Hf₅CN₄ in C2/m
functional: HSE06
calculated electronic band gap: 0.0 eV

LaRuSn₃ in I4mm, (100) surface plane, 9.5 Å film
functional: r²SCAN+SOC
calculated electronic band gap: 0.0 eV
measured: bulk LaRuSn3 (Pr3Rh4Sn13 type, Pm-3n): band gap = 0 eV (a metal, no gap)

CdHgTe₂, film with its surfaces parallel to the (001) planes, about 12 Å thick (on the ordered crystal's own axes), with S for the outermost Te
functional: HSE06
calculated electronic band gap: 1.2 eV

Ba₄InO, film with its surfaces parallel to the (001) planes, about 9 Å thick (on the ordered crystal's own axes), with Pb for the outermost Ba
functional: HSE06
calculated electronic band gap: 0.0 eV

NbW₃ in Fm-3m
functional: HSE06
calculated electronic band gap: 0.0 eV

ThTlTe2Br in P21/m, (001) surface, 9.1 Å film
functional: PBEsol
calculated electronic band gap: 1.8 eV

MoNi₂Si₂ in P4/mbm, (100) surface plane, 13.4 Å film
functional: HSE06
calculated electronic band gap: 0.0 eV

TiTa₂Mo₃ in P4/mmm, (110) surface plane, 9.0 Å film
functional: v2-sregTM
calculated electronic band gap: 0.0 eV

Ba₃Zn₂Ge₄ in C2/m, (110) surface plane, 8.2 Å film
functional: HSE06
calculated electronic band gap: 0.0 eV

Hf₄Se₅Te₃ in Pm
functional: r²SCAN+D3(BJ)
remark: doubtful: the gap is so narrow that the bands may be crossed or inverted
calculated electronic band gap: 0.1 eV

La₂IrAg in R-3m, (11-20) surface plane, 12.6 Å film
functional: HSE06
calculated electronic band gap: 0.0 eV

Sr₂CaAu₂ in P4/mbm, (101) surface plane, 11.8 Å film
functional: r2SCAN
calculated electronic band gap: 0.0 eV